Computed values

Within HSE06 ΔSCF on r²SCAN geometries, a metal with a share of the trapped electrons at interstitial H (charge -1; with two electrons trapped on metals) in amorphous InGaZnO$_{4}$ (remark: not checked against measurements; a learned potential made the glass; without the cell's charged background, about 0.2 eV higher per unit of positive charge; some sites may ionize in a larger cell; some sites aren't minima in HSE06; most sites include a lasting rearrangement of the glass; most sites are probably less stable than at charge +1) is found to have an avg. ΔBE(In 3d) (67 In sites, vs. mean In BE of the defect-free film) of -0.54 eV, a lowest shift in In 3d core-electron binding energy (ΔCEBE) among 67 indium sites, measured from the indium mean in the defect-free film of -1.40 eV, an E$_{b}$(In 3d, highest of 67 In sites) − E$_{b}$(In 3d, defect-free film mean) of 0.36 eV, an In 3d XPS binding-energy shift from the element's average in the defect-free film (mean over the 3 sites 2-fold coordinated by O) of -0.51 eV, an In 3d XPS binding-energy shift from the element's average in the defect-free film (mean over the 18 sites 3-fold coordinated by O) of -0.39 eV and an In 3d XPS binding-energy shift from the element's average in the defect-free film (mean over the 32 sites 4-fold coordinated by O) of -0.61 eV.